First-principles data

crystal  space group  case  method  remark  result
TaHf2S5Te  Cm, monoclinic  -  HSE06+D3(BJ)  -  computed band gap Eg 0.00 eV
ZnRhHfSc  F-43m, cubic  Ni at the Rh position, on 1 of 8 sublattice sites  SevenNet-l3i5 (machine-learned potential)  -  substitution energy E_sub 0.88 eV
CuAgBa2  R3m, rhombohedral  (11-20) surface, 9.2 Å thick layer  r2SCAN meta-GGA  -  work function φ 2.51 eV
SnGa3Mg4Sr4  Pm, monoclinic  -  PET-OMat-S (machine-learned potential)  -  B0 32 GPa
La2Ag2SiSn  P3m1  -  DFT (PBEsol)  -  wavenumber of the lowest-lying optical phonon at the Brillouin zone centre (negative if imaginary) 69.68 cm-1
Ga2Zn6Mg  Immm, orthorhombic  (0 1 0) surface, 14.9 Å thick layer  r2SCAN meta-GGA  -  average nearest-neighbour interatomic distance 2.582 Å; separation of the film's two opposite outermost atomic planes 14.01 Å; closest atom–atom distance 2.499 Å
Ti6RuCu5  Cmm2  (010) surface, 6.5 Å film  DFT-LDA  -  DOS within ~0.2 eV of EF 0.854 states/eV per atom
MnHf4  I4/m, tetragonal  -  PET-OMat-S (machine-learned potential)  -  cell volume per atom 19.8 Å³ per atom
HfCu2SSe2  P-1, triclinic  neutral vacant Se site (4-fold site), supercell size: 24 atoms, reference: pure elements  DFT (PBEsol)  -  ΔEf 3.04 eV
AuYO2  R-3m, rhombohedral  -  MACE-MPA-0 (machine-learned potential)  -  formation energy per atom -2.36 eV atom⁻¹
In3GaAs3Sb  R3m  Ge substituting for Ga, 1 in 4  r2SCAN+rVV10  doubtful  substitution energy E_sub 1.18 eV
Ga6ZnCa2  C2/m, monoclinic  neutral Ga antisite on the Zn site, supercell size: 36 atoms, reference: pure elements  PET-MAD-S 1.6 (machine-learned potential)  -  ΔEf 0.06 eV
chromium antimony trisulfide  Pnma, orthorhombic  (0 0 1) surface, 12.5 Å thick layer  HSE06 hybrid DFT  -  average nearest-neighbour interatomic distance 2.424 Å; separation of the film's two opposite outermost atomic planes 12.01 Å; closest atom–atom distance 2.348 Å
Co3MoNb3  P6mm, hexagonal  -  r2SCAN meta-GGA  doubtful  energy relative to the composition-weighted average of Mo4Co3 and Nb4Co3 in their P6/mmm forms -41.53 meV/atom
InPd2Y2  P4/mbm, tetragonal  -  r2SCAN-L  doubtful  DOS within ~0.2 eV of EF 0.480 states/eV per atom
W2P3  C2/m, monoclinic  (0 0 1) surface, 7.6 Å thick layer  DFT (PBEsol)  -  work function φ 4.76 eV
Ni2RuFe5Co8  Fmm2, orthorhombic  -  HSE06 hybrid DFT  doubtful: it includes the strain energy of another functional's geometry  formation energy per atom -0.04 eV atom⁻¹
RhNiP  P-62m  (10-10) surface, 20.4 Å film  r2SCAN meta-GGA  -  average nearest-neighbour interatomic distance 2.257 Å; separation of the film's two opposite outermost atomic planes 19.05 Å; closest atom–atom distance 2.193 Å
Ni6SiS2  I4mm, tetragonal  -  DFT (PBEsol)  -  B0 172 GPa
W2TiSiC4  P3m1  N substituting for C (next to 4 W), 1 in 16  HSE06 hybrid DFT  -  substitution energy E_sub -1.03 eV
RuCoYGe2  I-4m2, tetragonal  (1 0 0) surface, 10.1 Å thick layer  r2SCAN meta-GGA  -  computed band gap Eg 0.00 eV
CdI2-type silicon disulfide  P-3m1, trigonal  C at the S position, on 1 of 48 sublattice sites  DFT-LDA  doubtful: it includes the strain energy of another functional's geometry  substitution energy E_sub 4.72 eV
Ti4Ru2Ir  P-1  -  PET-OMat-S (machine-learned potential)  -  Voigt–Reuss–Hill shear modulus 89.31 GPa; isotropic Young's modulus in the Voigt–Reuss–Hill (VRH) scheme 232.0 GPa; highest Γ-point phonon frequency of the simulation cell 302.8 cm-1; energy relative to the composition-weighted average of Ti4Ir3 and Ti4Ru3 in their R-3 forms -28.29 meV/atom; Poisson's ratio (Voigt–Reuss–Hill average) 0.299; longitudinal acoustic velocity (polycrystalline average) 5.786 km s⁻¹
GaZn2AgS2Se2  Cm, monoclinic  -  PBEsol+D3  doubtful: it includes the strain energy of another functional's geometry  formation energy per atom -0.60 eV atom⁻¹